Computed values

According to r2SCAN+rVV10, C7H11NO8Sr (P-1) has an electron effective mass of 19.00 mₑ.
At the r2SCAN+rVV10 level, GaAgLiBr5 (C2/c) shows an electron effective mass of 0.40 mₑ.
According to r2SCAN+rVV10, MgRb2CsCl5 (Immm) has an electron effective mass of 0.47 mₑ.
According to r2SCAN meta-GGA, Rb3Sn2S2O8Cl3 (C2/m) has an electron effective mass of 1.30 mₑ.
According to r2SCAN meta-GGA, Na2ThPuN4 (P2/m) has an electron effective mass of 1.50 mₑ.
According to r2SCAN+U, Mo3KCs2F12 (R-3m) has an electron effective mass of 1.40 mₑ.
According to r2SCAN meta-GGA, Sn2Ga2S5 (Pna2_1) has an electron effective mass of 0.59 mₑ.
According to r2SCAN meta-GGA, phenakite-type BeLi2F4 has an electron effective mass of 0.77 mₑ.